With r2SCAN, we obtain for Si solute at the Σ11 (332)/[1-10] symmetrical tilt grain boundary of bcc W (substituted for W where the boundary is most open, one solute atom per 0.94 nm² of grain boundary) (remark: this method missed its lab check) a segregation energy from a substitutional site in bulk W (negative if bound) of -0.51 eV.